With hybrid DFT (HSE06), we obtain for SrAu2Te2 (I41/amd) a calculated minimum direct band gap of 1.92 eV, a calculated band gap with SOC of 1.80 eV and a calculated direct gap Eg,dir with spin-orbit coupling included of 1.80 eV.